Computed values

crystal, space group, system, theory, remark, result
cubic SnRh₂Li, #225, -, DFT-PBEsol, without LO-TO splitting, highest zone-center phonon 405 cm-1
tetragonal W₂Ta₃, #139, lattice parameters set to Ta₃Nb₂ values, DFT-PBEsol, -, "density of states within about 0.2 eV of the Fermi level 0.910 states/eV per atom; Drude plasma energy (mean over directions) 6.883 eV; Drude plasma energy (in the basal plane) 7.294 eV; Drude plasma energy (along c) 5.978 eV; resistivity times mean free path, ρλ (mean over directions) 6.583 10⁻¹⁶ Ω m²; resistivity times mean free path, ρλ (in the basal plane) 5.788 10⁻¹⁶ Ω m²"